DFT results

We ran SevenNet-0 (machine-learned potential) on the neutral carbon interstitial (C(i)) in YMg5 (R32) (supercell of 24 atoms, under magnesium-rich conditions) and found that its E_f is 0.62 eV.
When a Sr4SbBr5(100) slab (C2/m) (film 9.2 angstroms in thickness) is calculated with DFT (PBEsol), the surface energy is 0.15 J/m^2.